| Compound | Symmetry | Method | Valence-band spin splitting [meV] | Spin-splitting parameter α of the valence band [eV Å] | Conduction band spin-splitting energy [meV] | Coefficient α of the linear-in-k spin splitting in the conduction band [eV Å] |
|---|---|---|---|---|---|---|
| C₁₄H₂₂Cd₂N₆O₁₂ | P1̄, #2 | r2SCAN with spin–orbit coupling | 0.00 | 0.00 | 0.00 | 0.00 |